Computed values

[LAK on r2SCAN geometries] amorphous InGaZnO_x (In/Ga/Zn molar ratio 1/3/2), O atom (bonded to 2 In and 2 Zn; 3.45 Å from the defect) at interstitial H (charge -1; as H on metal; nearest metals Ga at 1.5 Å, Zn at 2.5 Å, In at 2.5 Å, Ga at 3.0 Å and Zn at 3.4 Å) (remark: such values missed their lab check; a learned potential made the glass; usually not the lowest form at this charge; the sign means little, as η is near 1): quadrupole coupling C_Q of ¹⁷O = -1.90 MHz
[LAK on r2SCAN geometries] amorphous InGaZnO_x (In/Ga/Zn molar ratio 2/1/3), O atom (bonded to 1 In, 1 Ga and 1 Zn; 3.78 Å from the defect) at an O vacancy holding one H (charge -1; as H on metal; the missing O was bonded to 2 In, 1 Ga and 1 Zn; nearest metals In at 2.1 Å, Zn at 2.1 Å, Ga at 2.1 Å, In at 2.2 Å and Zn at 3.3 Å) (remark: such values missed their lab check; a learned potential made the glass; metals trap two of the electrons, and in HSE06 such forms are almost never as stable as charge +1; includes a lasting rearrangement of the glass): quadrupole coupling C_Q of ¹⁷O = 4.77 MHz
[DFT-r2SCAN] amorphous InGaZnO_x (In/Ga/Zn molar ratio 5/1/6), O atom (bonded to 1 In and 3 Zn; 2.98 Å from the defect) at an O vacancy holding one H (charge +1; as H on metal; the missing O was bonded to 2 In and 2 Zn; nearest metals Zn at 2.2 Å, In at 2.2 Å, Zn at 2.6 Å, Zn at 2.6 Å and In at 2.7 Å) (remark: such values missed their lab check; a learned potential made the glass): quadrupole coupling C_Q of ¹⁷O = -1.46 MHz, field-gradient asymmetry η = 0.33
[HSE06 on r2SCAN geometries] amorphous In-Zn mixed oxide with a molar In-to-Zn ratio of 5:1, O atom (bonded to 3 In and 1 Zn; 3.82 Å from the defect) at interstitial H (charge -1; as a hydroxyl; nearest metals Zn at 2.1 Å, In at 2.5 Å, In at 2.5 Å, In at 2.6 Å and In at 3.2 Å) (remark: such values missed their lab check; a learned potential made the glass; it may ionize in a larger cell; metals trap two of the electrons, and in HSE06 such forms are almost never as stable as charge +1): quadrupole coupling C_Q of ¹⁷O = 3.80 MHz
[DFT-r2SCAN] amorphous In-Ga-Zn oxide (In:Ga:Zn = 2:1:1), O atom (bonded to 1 In, 1 Ga and 1 Zn at 1.80 to 2.17 Å), defect-free, quenched sample 3 (remark: such values missed their lab check; a learned potential made the glass): quadrupole coupling C_Q of ¹⁷O = 3.85 MHz, field-gradient asymmetry η = 0.33
[HSE06 on r2SCAN geometries] amorphous In-Ga-Zn oxide (In:Ga:Zn = 4:1:1), O atom (bonded to 2 In and 2 Zn; 2.83 Å from the defect) at interstitial H (charge -1; as H on metal; nearest metals Zn at 1.7 Å, Ga at 1.7 Å, Zn at 2.3 Å, Zn at 2.7 Å and Ga at 3.1 Å) (remark: such values missed their lab check; a learned potential made the glass; usually not the lowest form at this charge): quadrupole coupling C_Q of ¹⁷O = -2.10 MHz
[LAK on r2SCAN geometries] amorphous InGaZnO_x (In/Ga/Zn molar ratio 1/2/1), O atom (bonded to 2 In and 1 Ga; 3.49 Å from the defect) at interstitial H (charge -1; as a hydroxyl; nearest metals In at 2.6 Å, Ga at 2.6 Å, In at 2.6 Å, Ga at 2.9 Å and Ga at 3.3 Å) (remark: such values missed their lab check; a learned potential made the glass; metals trap two of the electrons, and in HSE06 such forms are almost never as stable as charge +1; includes a lasting rearrangement of the glass): quadrupole coupling C_Q of ¹⁷O = 4.25 MHz
[LAK on r2SCAN geometries] amorphous InGaZnO4, O atom (bonded to 1 In, 2 Ga and 1 Zn; 2.88 Å from the defect) at an O vacancy holding one H (charge +1; as H on metal; the missing O was bonded to 2 In, 1 Ga and 1 Zn; nearest metals In at 2.0 Å, Zn at 2.1 Å, Ga at 2.2 Å, In at 2.8 Å and Zn at 3.2 Å) (remark: such values missed their lab check; a learned potential made the glass): quadrupole coupling C_Q of ¹⁷O = -2.60 MHz
[LAK on r2SCAN geometries] amorphous Ga-Zn mixed oxide with a molar Ga-to-Zn ratio of 1:2, O atom (bonded to 4 Zn; 3.80 Å from the defect) at interstitial H (charge -1; as a hydroxyl; nearest metals Zn at 2.4 Å, Ga at 2.5 Å, Zn at 2.5 Å, Zn at 2.5 Å and Ga at 3.0 Å) (remark: such values missed their lab check; a learned potential made the glass; metals trap two of the electrons, and in HSE06 such forms are almost never as stable as charge +1): quadrupole coupling C_Q of ¹⁷O = 1.62 MHz
[DFT-r2SCAN] amorphous In-Zn mixed oxide with a molar In-to-Zn ratio of 2:1, O atom (bonded to 4 In; 3.14 Å from the defect) at interstitial H (charge -1; as H on metal; nearest metals In at 1.8 Å, In at 2.1 Å, In at 2.7 Å, Zn at 3.1 Å and Zn at 3.4 Å) (remark: such values missed their lab check; a learned potential made the glass; usually not the lowest form at this charge): quadrupole coupling C_Q of ¹⁷O = -1.75 MHz, field-gradient asymmetry η = 0.37
[LAK on r2SCAN geometries] amorphous-phase In₂O₃, O atom (bonded to 4 In at 2.17 to 2.23 Å), defect-free, quenched sample 2 (remark: such values missed their lab check; a learned potential made the glass): quadrupole coupling C_Q of ¹⁷O = 2.46 MHz
[HSE06 on r2SCAN geometries] amorphous InGaZnO_x (In/Ga/Zn molar ratio 4/2/3), O atom (bonded to 1 In and 2 Zn; 3.35 Å from the defect) at an O vacancy holding one H (charge +1; as H on metal; the missing O was bonded to 3 In; nearest metals In at 2.1 Å, In at 2.2 Å, In at 2.4 Å, In at 3.1 Å and In at 3.2 Å) (remark: such values missed their lab check; a learned potential made the glass): quadrupole coupling C_Q of ¹⁷O = 5.97 MHz
[HSE06 on r2SCAN geometries] amorphous In-Zn mixed oxide with a molar In-to-Zn ratio of 1:5, O atom (bonded to 3 In and 1 Zn; to 3 In and 2 Zn without the defect; 2.49 Å from the defect) at interstitial H (charge -1; as H on metal; nearest metals Zn at 1.7 Å, Zn at 1.9 Å, In at 2.5 Å, Zn at 2.6 Å and Zn at 2.7 Å) (remark: such values missed their lab check; a learned potential made the glass; usually not the lowest form at this charge): quadrupole coupling C_Q of ¹⁷O = -1.95 MHz
[LAK on r2SCAN geometries] amorphous InGaZnO_x (In/Ga/Zn molar ratio 1/3/6), O atom (bonded to 1 In and 3 Zn; 3.16 Å from the defect) at an O vacancy (charge +2; the missing O was bonded to 1 In, 1 Ga and 1 Zn; nearest metals Ga at 2.3 Å, Zn at 2.4 Å, In at 2.5 Å, Ga at 2.7 Å and Zn at 3.2 Å) (remark: such values missed their lab check; a learned potential made the glass): quadrupole coupling C_Q of ¹⁷O = -2.43 MHz
[LAK on r2SCAN geometries] amorphous Ga-Zn oxide (Ga:Zn = 1:1), O atom (bonded to 3 Zn at 1.84 to 1.91 Å), defect-free, quenched sample 2 (remark: such values missed their lab check; a learned potential made the glass): quadrupole coupling C_Q of ¹⁷O = 4.67 MHz
[HSE06 on r2SCAN geometries] amorphous In-Zn mixed oxide with a molar In-to-Zn ratio of 1:1, O atom (bonded to 2 In and 3 Zn; 3.11 Å from the defect) at interstitial H (charge -1; as H on metal; nearest metals Zn at 1.6 Å, Zn at 1.8 Å, In at 2.6 Å, In at 2.8 Å and Zn at 3.2 Å) (remark: such values missed their lab check; a learned potential made the glass; usually not the lowest form at this charge; includes a lasting rearrangement of the glass): quadrupole coupling C_Q of ¹⁷O = 1.73 MHz
[LAK on r2SCAN geometries] amorphous In-Ga mixed oxide with a molar In-to-Ga ratio of 1:1, O atom (bonded to 1 In and 2 Ga; to 2 In and 2 Ga without the defect; 2.81 Å from the defect) at an O vacancy holding one H (charge +1; as H on metal; the missing O was bonded to 2 In and 1 Ga; nearest metals Ga at 1.7 Å, In at 2.1 Å, In at 2.8 Å, Ga at 3.1 Å and Ga at 3.2 Å) (remark: such values missed their lab check; a learned potential made the glass): quadrupole coupling C_Q of ¹⁷O = 4.60 MHz
[DFT-r2SCAN] amorphous In-Ga-Zn oxide (In:Ga:Zn = 3:2:1), O atom (bonded to 3 In and 1 Zn; 3.95 Å from the defect) at interstitial H (charge -1; as a hydroxyl; nearest metals Zn at 2.3 Å, In at 2.5 Å, Ga at 2.6 Å, In at 2.8 Å and In at 3.4 Å) (remark: such values missed their lab check; a learned potential made the glass; it may ionize in a larger cell; metals trap two of the electrons, and in HSE06 such forms are almost never as stable as charge +1): quadrupole coupling C_Q of ¹⁷O = -1.97 MHz, field-gradient asymmetry η = 0.67
[r2SCAN with semicore states] amorphous In-Ga mixed oxide with a molar In-to-Ga ratio of 3:1, O atom (bonded to 4 In at 2.06 to 2.26 Å), defect-free, quenched sample 2 (remark: such values missed their lab check; a learned potential made the glass): quadrupole coupling C_Q of ¹⁷O = -2.69 MHz
[HSE06 on r2SCAN geometries] amorphous In-Ga-Zn oxide (In:Ga:Zn = 3:1:1), O atom (bonded to 1 In, 1 Ga and 1 Zn at 1.88 to 2.12 Å), defect-free, quenched sample 1 (remark: such values missed their lab check; a learned potential made the glass): quadrupole coupling C_Q of ¹⁷O = 6.01 MHz
[LAK on r2SCAN geometries] amorphous InGaZnO_x (In/Ga/Zn molar ratio 2/2/1), O atom (bonded to 1 In and 2 Ga; 3.50 Å from the defect) at interstitial H (charge -1; as a hydroxyl; nearest metals Zn at 2.4 Å, Zn at 2.5 Å, In at 2.8 Å, In at 2.9 Å and In at 2.9 Å) (remark: such values missed their lab check; a learned potential made the glass; metals trap two of the electrons, and in HSE06 such forms are almost never as stable as charge +1; includes a lasting rearrangement of the glass): quadrupole coupling C_Q of ¹⁷O = 4.26 MHz
[r2SCAN with semicore states] amorphous InGaZnO_x (In/Ga/Zn molar ratio 1/4/1), O atom (bonded to 2 In, 1 Ga and 1 Zn at 1.82 to 2.34 Å), defect-free, quenched sample 1 (remark: such values missed their lab check; a learned potential made the glass): quadrupole coupling C_Q of ¹⁷O = -3.83 MHz
[DFT-r2SCAN] amorphous In-Zn oxide (In:Zn = 1:3), O atom (bonded to 3 In and 2 Zn; to 3 In and 1 Zn without the defect; 3.35 Å from the defect) at an O vacancy (charge 0; the missing O was bonded to 2 In and 2 Zn; nearest metals In at 1.7 Å, Zn at 2.3 Å, In at 2.5 Å, Zn at 2.6 Å and Zn at 3.1 Å) (remark: such values missed their lab check; a learned potential made the glass; it may ionize in a larger cell; includes a lasting rearrangement of the glass): quadrupole coupling C_Q of ¹⁷O = 4.64 MHz, field-gradient asymmetry η = 0.29
[DFT-r2SCAN] amorphous Ga-Zn mixed oxide with a molar Ga-to-Zn ratio of 2:1, O atom (bonded to 3 Ga; 2.67 Å from the defect) at an O vacancy (charge 0; the missing O was bonded to 3 Ga; nearest metals Ga at 1.4 Å, Ga at 1.6 Å, Ga at 2.3 Å, Ga at 3.4 Å and Zn at 3.4 Å) (remark: such values missed their lab check; a learned potential made the glass): quadrupole coupling C_Q of ¹⁷O = 5.71 MHz, field-gradient asymmetry η = 0.04